Calculated properties

BiSbI6 (P312, No. 149), sheet, 3 ML | DFT (LDA) | ionisation energy 6.32 eV
α-cristobalite SiO2 (P41212), (100) surface, 7.6 Å film | revTPSS | ionisation energy 8.04 eV [measured: SiO2 (amorphous): ionisation energy 9.4 eV]
CdHgSe2(11-20) surface (P3m1, No. 156), 4.4 Å slab | hybrid DFT (HSE06) | ionisation energy 6.27 eV
Ge2AsP, point defect Si_As (site 3 of 3) in a sheet, doped with 11.1% silicon | DFT (LDA) (remark: doubtful) | ionisation energy 5.46 eV
BiSbSeTe2 (R3m, No. 160), sheet, 2 ML | PBE+D3(BJ) (remark: doubtful) | ionisation energy 5.43 eV
wurtzite GaN (P63mc), (10-10) surface, 5.5 Å film | DFT (PBE) | ionisation energy 5.74 eV [measured: GaN (P63mc): ionisation energy 7.5 eV (p-type; sum of electron affinity and band gap)]
β-silicon nitride(0001) surface, 7.3 Å slab | PBE0@PBE | ionisation energy 7.07 eV
Cd3SeTe2(010) surface (Imm2, No. 44), 6.7 Å slab | PBEsol+D3(BJ) | ionisation energy 5.45 eV
InGa2Sb3(100) surface (I-4m2, No. 119), 4.4 Å slab | DFT (LDA) | ionisation energy 4.83 eV
tetragonal YOCl (P4/nmm), (100) surface, 3.9 Å film | DFT (PBE) | ionisation energy 7.22 eV
PbSn3O4 (P4mm, No. 99), sheet, 3 ML | PBE+D3(BJ) (remark: doubtful) | ionisation energy 3.17 eV
pyrite-type stannic oxide(001) surface (Pa-3, No. 205), 5.1 Å slab | DFT (PBE) | ionisation energy 7.52 eV [measured: SnO2 (P42/mnm): ionisation energy 8.6 eV]
W2MoS3Se3 (Cm, No. 8), sheet, 1 layer thick | HSE06@PBE (remark: doubtful) | ionisation energy 5.71 eV
MgZn3O4(11-20) surface (R3m, No. 160), 8.1 Å slab | HSEsol | ionisation energy 6.95 eV
ZnSiS3(010) surface (Cc, No. 9), 16.7 Å slab | HSE06@PBE | ionisation energy 6.69 eV
Ga4TeSeS2, sheet | WC | ionisation energy 5.65 eV